Formula, Case, Theory, Remark, ¹⁷O quadrupole coupling C_Q (eQV_zz/h) [MHz]
amorphous InGaZnO4, "O atom (bonded to 1 Ga and 2 Zn; 2.69 Å from the defect) at interstitial H (charge -1; as a hydroxyl; nearest metals Zn at 2.6 Å, Zn at 2.7 Å, In at 2.7 Å, In at 2.9 Å and Zn at 3.4 Å)", HSE06 on r2SCAN geometries, "such values missed their lab check; a learned potential made the glass; it may ionize in a larger cell; metals trap two of the electrons, and in HSE06 such forms are almost never as stable as charge +1", 4.00